Simulation summary

1. BeHgS4Zn2 (R3m), uniaxially strained by +1.5% along [1-100]: DFT (PBEsol) theoretical minimum direct band gap 0.971 eV
2. BiBrCa4Te2 (I4/mmm), under 1.5 GPa: DFT-LDA theoretical minimum direct band gap 0.627 eV